| Formula | Method | Remark | r(Pt–N) for the bond formed in the first product [Å] | Mayer bond order of the first product's new platinum–nitrogen bond | q_Hirshfeld(Pt) in product 1 [e] |
|---|---|---|---|---|---|
| protonolysis reaction Pt(NH2)2F4(g) + NH3(g) → Pt(NH2)3F3(g) + HF(g) | ωB97X-D3(BJ) | spin-contaminated | 1.87 | 1.11 | 0.78 |